Simulation summary

| Formula | Space group | Case | Theory | Remark | ²⁷Al isotropic hyperfine coupling constant [MHz] | ²⁷Al anisotropic hyperfine constant b (A∥ = a + 2b) [MHz] |
|---|---|---|---|---|---|---|
| alpha-Al2O3 | R-3c | C on Al's site next to Cl on O's site, charge +1, spin 1/2, about C1 symmetry, nucleus: Al with 6 O at 1.81 to 2.04 Å, 3.03 Å from the atom with the most spin | r2SCAN on HSE06 geometries | the isotropic part lacks core polarization | 19.8 | 1.77 |
| wurtzite AlN | P63mc | Ta on Al's site, charge -1, spin 3/2, about Cs symmetry, nucleus: Al with 4 N at 1.85 to 1.92 Å, 2.93 Å from the atom with the most spin, mean of 2 alike | r2SCAN on HSE06 geometries | sensitive to the k-mesh; the isotropic part lacks core polarization | 7.86 | -0.35 |